DFT results

| formula | space group | system | functional | remark | log10 of the equilibrium concentration of dissolved Br in atoms per host atom at 100 °C | log10 of the equilibrium concentration of dissolved Br in atoms per host atom at 400 °C | log10 of the equilibrium concentration of dissolved Br in atoms per host atom at 800 °C |
|---|---|---|---|---|---|---|---|
| Al$_3$Ni$_2$ | P$\bar{3}$m1 | interstitial Br atom, Br on the Ni site with the host atom pushed off it, p(Br$_2$) = 1 bar, assuming no compound formation | RPBE on rescaled r2SCAN geometries | not checked against measurements; the lowest interstitial has a host atom off its site, which may take a high barrier to reach | -48.8 | -28.9 | -19.6 |
| dinickel silicide | Pnma | interstitial Br atom, host Si forced off its site and replaced there by Br, exposed to 1 bar HBr + 1 bar H$_2$, compound formation suppressed | r2SCAN+rVV10 on rescaled r2SCAN geometries | not checked against measurements; the whole cell distorts with the interstitial, so it may depend much on the cell's size; the small cell strains the interstitial, raising its energy | -114.0 | -65.4 | -42.8 |